{"formula": "CsCl-type BeCo", "case": "copper at the beryllium position (CuBe), substituted fraction x = 1/16", "xc": "DFT (PBEsol)", "DOS near EF (about ±0.4 eV) [states/eV per atom]": 0.984, "spin polarization near the Fermi level [%]": -41.36, "largest local spin magnetic moment μ_spin [μB]": 0.469}